Calculated properties

[r²SCAN] Ta₂W₃Mo₂ in C2/m, monoclinic: ħω_p (intraband, unscreened) = 6.71 eV, smallest eigenvalue of the unscreened plasma frequency tensor = 6.65 eV, lowest plasmon energy = 10.50 eV, −ε′/ε″ (633 nm) = 0.06, solar absorptivity of the opaque material = 36 %, light transmittance τ_v of a 10 nm layer = 19 %
[r²SCAN] NiTi₆N₄ in Cmcm, orthorhombic: ħω_p (intraband, unscreened) = 3.00 eV, smallest eigenvalue of the unscreened plasma frequency tensor = 2.33 eV, lowest plasmon energy = 13.46 eV, −ε′/ε″ (633 nm) = 0.23, solar absorptivity of the opaque material = 41 %, light transmittance τ_v of a 10 nm layer = 31 %